First-principles data

Formula & Space group & System & Theory & Volume [Å³ per atom] \\
\hline
Cu7Ga & Fm-3m & - & GFN1-xTB (tight binding) & 14 \\
Mg2PbSe4 & I-42m & - & PBEsol & 28 \\
HfZrMo2Si2 & Cm & - & r2SCAN & 16 \\
Rb3K3TeS2Se3 & R3 & -1.5% uniaxial strain along [1-100] & PBEsol & 35 \\
GaAl2P3 & P3m1 & uniaxial [0001] strain of -0.8% & GFN1-xTB (tight binding) & 22 \\
Y3Sc2AlN6 & P4/mmm & - & PBEsol & 13 \\
Ti6GeSi & P-6m2 & - & PBEsol & 15 \\
BeHg3S2Se2 & Fmm2 & - & PET-MAD-S 1.6 (machine-learned potential) & 24 \\
BaSrGaGe & Amm2 & - & r2SCAN & 32 \\
CdZnSSe & R3m & - & r2SCAN & 24 \\
Co2AsPO8 & P-1 & - & rVV10 & 10 \\
ScAlN2 & R3m & ε_biax = -1% in the (11-20) plane & PBEsol & 12 \\
CsRbAuCl & F-43m & - & r2SCAN & 36 \\
Ti2TaSn & Ama2 & - & r2SCAN+SOC & 18 \\
BaCuSb & P-6m2 & - & LDA & 27 \\
Zn2Sn2Se3Te & Cm & - & MACE-MPA-0 (machine-learned potential) & 30 \\